With ωB97X-D3(BJ), we obtain for the gas-phase protolysis Cu(hfac)(cod) + CH3OH → Cu(CH3O)(cod) + Hhfac (Hhfac: hexafluoroacetylacetone (enol), cod: 1,5-cyclooctadiene, hfac: hexafluoroacetylacetonate) a Cu-O distance (reacting bond in the first reactant) of 1.99 Å, a Cu-O Mayer bond order (reacting bond in the first reactant) of 0.80, a Hirshfeld charge on the Cu in the first reactant of 0.42 e, a H-O distance (reacting bond in the second reactant) of 0.96 Å and a H-O Mayer bond order (reacting bond in the second reactant) of 0.98.
With ωB97X-D3(BJ), we obtain for the gas-phase silylation Cu(dmap)2 + Si2H6 → Cu(SiH3)(dmap) + SiH3OCH(CH2N(CH3)2)(CH3) (dmap: 1-dimethylamino-2-propoxide) a Cu-O distance (reacting bond in the first reactant) of 1.88 Å, a Cu-O Mayer bond order (reacting bond in the first reactant) of 1.17, a Hirshfeld charge on the Cu in the first reactant of 0.57 e, a Si-Si distance (reacting bond in the second reactant) of 2.33 Å, a Si-Si Mayer bond order (reacting bond in the second reactant) of 0.95 and a Hirshfeld charge on the Si at the reaction site in the second reactant of 0.2 e.